Simulation summary

At the r2SCAN+SOC level, K$_{2}$Tl$_{3}$InI$_{6}$ (C2, no. 5) shows a formation energy of -1.1 eV per atom.

According to r2SCAN+D3(BJ), CNH$_{6}$F (R3m, no. 160) (+1.5% (0001) biaxial strain) has a volume of 8 Å³ per atom.

At the SCAN level, LaPd$_{5}$Al$_{2}$ (I4/mmm, no. 139) shows a density of states within about 0.2 eV of the Fermi level of 0.287 states/eV per atom.

According to r2SCAN+D3(BJ), CaIn$_{2}$TiO$_{6}$ (R3, no. 146) (remark: doubtful) has a hole mass (harmonic mean over directions) of 3.903 m_e.

At the PET-OMat-S (machine-learned potential) level, ZrIr$_{2}$Cu (P4/mmm, no. 123) shows a lowest optical phonon at the zone centre (negative if imaginary) of 107.5 cm⁻¹.

At the r²SCAN level, pyrochlore lutetium titanate (Fd$\bar{3}$m, no. 227) shows a lattice constant a of 9.999 Å, a density of 7.410 g/cm³, a mean distance to the nearest neighbour of 2.008 Å, a shortest distance from Ti to its first shell of neighbours of 1.949 Å and a longest distance from Ti to its first shell of neighbours of 1.949 Å. Experiment gives it a = 10.019 Å (cubic pyrochlore) and a density of 7290 kg/m³.

According to r²SCAN, LiBO$_{2}$ (lithium metaborate) (Cc, no. 9) has a mean distance from the Li site to its 2 nearest neighbours of 1.951 Å.

According to HSE, Mo2AlC (R-3m) (on the lattice of Ti2AlC) (remark: without LO-TO splitting) has a highest zone-center phonon of 639 cm⁻¹.